formula	symmetry	system	theory	remark	result
HfO2	Pca21, #29	strontium-nitrogen pair (SrHf–NO), in its lowest form at each charge	hybrid DFT (HSE06)	not checked against measurements	min eig(P_ij), elastic dipole tensor, q = +1, E_F − E_VBM = 0 (positive for expansion) 17.8 eV; second-largest principal value of the elastic dipole tensor P_ij at q = +1 with the Fermi level at the valence band edge (positive sign for expansion) 25.5 eV; largest elastic dipole eigenvalue at charge +1, Fermi energy at the valence-band maximum (positive if the lattice expands) 34.6 eV
4H-SiC	P63mc	Be on Si's site next to Sc on Si's site, in its lowest form at each charge	HSEsol	not checked against measurements	minimum principal component of the elastic dipole tensor for q = 0 (positive = expansive) -3.4 eV; intermediate eigenvalue of the elastic dipole tensor in charge state 0 (positive for lattice expansion) 11.0 eV; largest eigenvalue of the defect force-dipole tensor at charge 0 (positive when the defect expands the lattice) 20.1 eV
monoclinic ZrO2	-	lanthanum-chlorine pair (LaZr–ClO), in its lowest form at each charge	hybrid DFT (HSE06)	the supercell may bias an open shell's anisotropy; unreliable, as a carrier is only weakly bound; not checked against measurements	min eig(P_ij), elastic dipole tensor, q = -1, E_F − E_VBM = 0 (positive for expansion) 14.0 eV; second-largest principal value of the elastic dipole tensor P_ij at q = -1 with the Fermi level at the valence band edge (positive sign for expansion) 27.5 eV; largest elastic dipole eigenvalue at charge -1, Fermi energy at the valence-band maximum (positive if the lattice expands) 37.8 eV
GaN	-	zinc-iron pair (ZnGa–FeGa), in its lowest form at each charge	hybrid DFT (HSE06)	not checked against measurements	min eig(P_ij), elastic dipole tensor, q = -1, E_F − E_VBM = 0 (positive for expansion) 3.1 eV; second-largest principal value of the elastic dipole tensor P_ij at q = -1 with the Fermi level at the valence band edge (positive sign for expansion) 3.1 eV; largest elastic dipole eigenvalue at charge -1, Fermi energy at the valence-band maximum (positive if the lattice expands) 4.6 eV
alpha-Al2O3	-	nitrogen-carbon pair (NO–CO), in its lowest form at each charge	hybrid DFT (HSE06)	not checked against measurements	min eig(P_ij), elastic dipole tensor, q = -1, E_F − E_VBM = 0 (positive for expansion) -3.2 eV; second-largest principal value of the elastic dipole tensor P_ij at q = -1 with the Fermi level at the valence band edge (positive sign for expansion) 18.3 eV; largest elastic dipole eigenvalue at charge -1, Fermi energy at the valence-band maximum (positive if the lattice expands) 22.5 eV
ordered Hf0.5Zr0.5O2	Pc, #7	vacancy-tantalum pair (VO–TaHf), an ordered alloy, in its lowest form at each charge	DD-r²SCAN	not checked against measurements	min eig(P_ij), elastic dipole tensor, q = +3, E_F − E_VBM = 0 (positive for expansion) -9.9 eV; second-largest principal value of the elastic dipole tensor P_ij at q = +3 with the Fermi level at the valence band edge (positive sign for expansion) 0.2 eV; largest elastic dipole eigenvalue at charge +3, Fermi energy at the valence-band maximum (positive if the lattice expands) 8.1 eV
AlN	-	nitrogen-yttrium pair (N_i–Y_Al), in its lowest form at each charge	DFT (r2SCAN)	not checked against measurements	minimum principal component of the elastic dipole tensor for q = 0 (positive = expansive) 17.2 eV; intermediate eigenvalue of the elastic dipole tensor in charge state 0 (positive for lattice expansion) 34.4 eV; largest eigenvalue of the defect force-dipole tensor at charge 0 (positive when the defect expands the lattice) 36.6 eV